Calculations on orthorhombic Sn5Si3 (No. 38) with DFT (r2SCAN) yield an average volume per atom of 29.0 Å3/atom.
With DFT (PBEsol), we obtain for orthorhombic YNi4Sn (No. 65) (on the lattice of YNi4Ge) (remark: without LO-TO splitting) a highest-frequency Γ mode without LO–TO splitting of 390 cm^-1.
With hybrid DFT (HSE06), we obtain for tetragonal Ba2HfSe4 (No. 139) (+1.5% biaxial strain in the (001) plane) an average volume per atom of 31.9 Å3/atom.
Calculations on PdAuIn2 (P4/mmm) (at 10 GPa) with MACE-MPA-0 (machine-learned potential) (remark: without LO-TO splitting) yield a highest-frequency Γ mode without LO–TO splitting of 177 cm^-1.
Calculations on BaZnSi3 (I-4m2) with hybrid DFT (HSE06) yield a lowest ω_opt(Γ) (< 0 if imaginary) of 114.4 cm^-1.
With MVS, we obtain for cubic TaNi5 (No. 216) (+1.2% uniaxial strain along [111]) a calculated electronic band gap of 0.00 eV.
With DFT (r2SCAN), we obtain for Al3TiRh4 (P4/mmm) (on the lattice of Mg3TiRh4) a calculated electronic band gap of 0.00 eV.
Calculations on HfMoSn (I4mm) with DFT (PBEsol) yield a K0 of 159 GPa.